Within HSE, BaZn<sub>2</sub>MgSi<sub>2</sub>O<sub>8</sub> (P-3) is found to have a formation enthalpy of -2.60 eV atom⁻¹.
Within r²SCAN, In<sub>2</sub>Ga<sub>2</sub>NSb<sub>3</sub> (P3m1) is found to have a formation enthalpy of 0.19 eV atom⁻¹.
Within DFT-LDA, RhCu<sub>5</sub> (P4/mmm) is found to have a formation enthalpy of 0.05 eV atom⁻¹.
LuRhH<sub>6</sub> (R-3m) was studied in PET-OMat-S (machine-learned potential), where its formation enthalpy equals -0.35 eV atom⁻¹.